DFT results

With PET-OMat-S (machine-learned potential), we obtain for monoclinic ordered NbSe₀.₇₅S₁.₂₅ (Cm, no. 8) (remark: doubtful: it includes the strain energy of another functional's geometry) a ΔE_mix vs. P3̄m1 NbSe₂ and P3̄m1 NbS₂ of -2.246 meV atom⁻¹.